Calculated properties

SiFCH3 on δ-Ni2Si(100), Ni-terminated, in the b < a < c axis setting by rev-vdW-DF2 → minimum bond length from adsorbed-species carbon to surface nickel 2.26 Å, minimum bond length from adsorbed-species hydrogen to surface nickel 1.82 Å, minimum bond length from adsorbed-species silicon to surface nickel 2.20 Å, shortest bond from adsorbate Si to surface Si 2.88 Å, longest C–H bond in the adsorbed species 1.14 Å, d(C–Si) in the adsorbate 1.91 Å
Cp adsorbed on Al/Ni-terminated NiAl(110) precovered with 2.1 I per nm², 0.94 nm² cell by rev-vdW-DF2 → minimum bond length from adsorbed-species carbon to surface nickel 2.15 Å, minimum bond length from adsorbed-species carbon to surface aluminum 2.14 Å, length of the longest C-C bond within the adsorbed species 1.48 Å
cyclo[CH2CH2CH2CHCHCH] adsorbed on Ni(111) by rev-vdW-DF2 → minimum bond length from adsorbed-species carbon to surface nickel 1.99 Å, length of the longest C-C bond within the adsorbed species 1.52 Å
benzene adsorbed on bare NiSi(010), in the setting Pnma, whose b is the shortest axis, coverage 0.89 per nm², intact by r2SCAN+rVV10 (remark: the thin slab distorts; the surface is metastable, as it has a lower form) → min. d(C–Ni), adsorbate C to surface Ni 2.10 Å, min. d(C–Si), adsorbate C to surface Si 2.03 Å, largest adsorption-induced change in C-C bond length 0.127 Å, largest Δd(C-H) on adsorption 0.015 Å